Computed values

According to HSE06, an O vacancy with one H 2.3 Å away (charge 0; as H on metal; the missing O was bonded to 3 Ga; the metals nearest to the vacant site are Ga at 1.6 Å, Ga at 1.7 Å, Ga at 1.9 Å, Zn at 3.2 Å and Ga at 3.3 Å) in non-crystalline Ga-Zn oxide of metal composition Ga:Zn = 5:1 (remark: not checked against measurements; a learned potential made the glass) has an energy relative to the mean of the two neighbouring charge states (positive if this form is never stable) of 0.93 eV.